Calculated properties

At the r²SCAN, for the best-conducting or the mean polarisation level, Li5Hg3 (R-3m, no. 166) shows a lowest plasmon energy (best-conducting or mean polarization) of 5.82 eV.
According to r²SCAN, for the best-conducting or the mean polarisation, ScAlB4 (P6/mmm, no. 191) has a lowest plasmon energy (best-conducting or mean polarization) of 2.07 eV.